According to ωB97M-V//r2SCAN+rVV10, the reaction [C5H9O2]* + HfCl4 → Cl* + [C5H9O2]HfCl3* at a full inhibitor layer of pivalic acid (bound by tBuCOOH + OH* → C5H9O2* + H2O; 3.3 per nm²) on non-crystalline HfO2 with 6.7 surface OH groups per square nanometer (1.19 nm² cell) (remark: not checked against measurements; one patch of a glass that a learned potential made) has a ΔE_rxn (separated reactants → adsorbed products) of -1.88 eV.